Simulation summary

Calculations on In impurity in the Σ17 (410)/[001] symmetrical tilt grain boundary of fcc Cu (one solute atom per 0.79 nm²) with RPBE (remark: the same calculation in r2SCAN missed its lab check) yield a lowest segregation energy, referenced to a substitutional site in bulk Cu (negative values favour segregation) of -0.96 eV.